{"compound": "Mo((CH₃)₃CN) on the Mo(321) surface", "method": "rev-vdW-DF2", "shortest bond from adsorbate Mo to surface Mo [Å]": 2.39, "shortest bond from adsorbate N to surface Mo [Å]": 2.09, "longest C-C bond length within the adsorbate [Å]": 1.54, "Mo-N bond length within the adsorbate [Å]": 2.11, "C-N bond length within the adsorbate [Å]": 1.49}